Computed values

According to WC, VSn4Se10 [C2/m, No. 12] has a net magnetic moment μ of 0.1 μB/atom.